the HfZr2CN2(110) surface (space group I4/mmm) (9.1 Å thick layer) was studied in r2SCAN+D3(BJ), where its work function φ equals 2.36 eV.

the Cr3CAs(110) surface (space group Cmcm) (8.4 Å thick layer) was studied in PBEsol (remark: not the ground state; doubtful), where its work function φ equals 4.19 eV.

Within r2SCAN, the LaAuSi(11-20) surface (space group P-6m2) (4.3 Å thick layer) is found to have a work function φ of 3.48 eV.

the Ti2TaFe(110) surface (space group P4/mmm) (6.3 Å thick layer) was studied in BEEF-vdW, where its work function φ equals 4.38 eV.

A thin (001)-oriented layer of Fe3Co4 (t_film ≈ 10 Å, surface ∥ parent {100}_cubic, outermost Co → Pd) was studied in HISS, where its work function φ equals 4.93 eV.

Within r2SCAN, a thin (001)-oriented layer of NiAu2Zn2 (thickness ≈ 11 Å, indices referred to the ordered cell) is found to have a work function φ of 4.40 eV.

A thin (100)-oriented layer of MgLaY (~8 Å thick, outermost Mg replaced by In) was studied in r2SCAN, where its work function φ equals 3.31 eV.

the Hf2Au3(110) surface (space group I4/mmm) (9.8 Å thick layer) was studied in HISS, where its work function φ equals 4.53 eV.

the Ti3NbRu4(110) surface (space group P4/mmm) (4.3 Å thick layer) was studied in r2SCAN, where its work function φ equals 4.35 eV.

the CoNiSn4(11-20) surface (space group R-3m) (4.3 Å thick layer) was studied in LDA, where its work function φ equals 4.59 eV.

Within PBEsol, the (311) surface of L12 MnPt3 (space group Pm-3m) (3.5 Å film) is found to have a work function φ of 5.01 eV.

Within r2SCAN+SOC, the Ca3Au2AgIn3(10-10) surface (space group P-62m) (13.7 Å thick layer) is found to have a work function φ of 3.16 eV.

the Ba2MgAu6Si(11-20) surface (space group R-3m) (13.5 Å thick layer) was studied in SG4, where its work function φ equals 3.79 eV.

The (100) surface of Sc4RuCo (space group I422) (9.4 Å film) was studied in PBEsol, where its work function φ equals 2.62 eV.

Within HSE12s, the HfZrCSb(11-20) surface (space group P-3m1) (6.8 Å thick layer) is found to have a work function φ of 3.80 eV.

Within r2SCAN, a thin (101)-oriented layer of TaAu (t_film ≈ 8 Å, surface ∥ parent {221}_cubic, outermost Au → Cu) is found to have a work function φ of 4.26 eV.

Within PBEsol, the (110) surface of Ba3Mg2 (space group P4/mmm) (6.0 Å film) is found to have a work function φ of 2.41 eV.

the YB2C(010) surface (space group Pbam) (13.6 Å thick layer) was studied in HSE06, where its work function φ equals 3.29 eV.

A thin (10-10)-oriented layer of BaSr2Au6 (~7 Å slab cut parallel to the {11-20} planes of the hexagonal parent structure) was studied in r2SCAN (remark: doubtful), where its work function φ equals 3.45 eV.

Within WC, a neutral Cl vacancy in a sheet of Cu2MoCl6 (36-atom cell) (remark: doubtful) is found to have a work function φ of 5.71 eV.

A (10-11) film of PtAg2 (about 11 Å thick ({511} on the underlying cubic axes)) was studied in HSE06, where its work function φ equals 4.49 eV.

the Ba2AgO4(001) surface (space group I4/mmm) (12.9 Å thick layer) was studied in LDA, where its work function φ equals 3.52 eV.

Within HSE06, the W5Ag2(100) surface (space group C2/m) (9.2 Å thick layer) is found to have a work function φ of 4.37 eV.

The (010) surface of B5P2AsSb2 (space group Imm2) (5.1 Å film) was studied in PBEsol, where its work function φ equals 5.30 eV.